DFT results

TaNb6Co6 intermetallic (R-3m) / GGA-PBEsol / calculated band gap: 0.0 eV
LiVOsSn (F-43m), on the lattice of LiNbOsSn / HSE / calculated band gap: 0.8 eV
SnHf2S4Se2 (P3m1), biaxially strained by -0.75% in the (0001) plane / SevenNet-l3i5+D3(BJ) (machine-learned potential) / energy relative to the unstrained cell: 1.189 meV/atom / mean in-plane stress, positive in tension: -1.125 GPa
Cr3Co intermetallic (Pm-3n) / GGA-PBEsol / energy of formation: 0.0 eV per atom
La3Mg4Lu intermetallic (P4/mmm) / GGA-PBEsol / density of states within about 0.2 eV of the Fermi level: 0.976 states/eV per atom
cubic CaSiO3 perovskite, -3% uniaxial strain parallel to [001] / r²SCAN / mean electron mass: 0.39 electron masses
calcium cadmium vanadium oxide (CaCdV2O7) (C2) / HSE / elastic Debye temperature: 393.1 K
Ba2CuPd3Zn4 intermetallic (C222) / HSE / volume: 22 Å³ per atom
Zn2SbFe3O8 (R-3m) / rev-vdW-DF2 / density of states within about 0.4 eV of the Fermi level: 0.496 states/eV per atom / spin polarisation near the Fermi level: -81.79 % / largest spin moment on one atom: 3.734 μB
LuNiIn2 intermetallic (Cmcm), under biaxial strain of +2.4% in the (001) plane, other dimensions fixed / r²SCAN (remark: doubtful) / energy relative to the unstrained cell: 12.91 meV/atom
potassium tin hafnium selenide (K2SnHfSe4) (Imma) / BEEF-vdW (remark: doubtful: it includes the strain energy of another functional's geometry) / energy relative to the P2/m order with 46% unlike pairs: 15.91 meV/atom
lead zinc tin sulfide (Pb2ZnSnS4) (R-3m) / LDA / volume: 22 Å³ per atom
Zr4Al intermetallic (I4/mmm) / PET-OMat-S (machine-learned potential) / shear modulus (Hill average): 31.43 GPa / Young's modulus (Hill average): 84.43 GPa / Poisson's ratio (Hill average): 0.343 / longitudinal speed of sound in a polycrystal: 4.699 km/s / transverse speed of sound in a polycrystal: 2.296 km/s / elastic Debye temperature: 274.7 K
delafossite CuLaO2 (R-3m), under biaxial strain of +1.6% in the (10-10) plane, other dimensions fixed / HSE (remark: doubtful) / mean electron mass: 0.73 electron masses
magnesium manganese telluride (MgMn3Te4) (P-43m) / GGA-PBEsol (remark: not the ground state) / Poisson's ratio (Hill average): 0.385 / longitudinal speed of sound in a polycrystal: 3.486 km/s / transverse speed of sound in a polycrystal: 1.508 km/s / elastic Debye temperature: 160.9 K
Hf2FeCu (P4/mmm) / HISS / volume: 16 Å³ per atom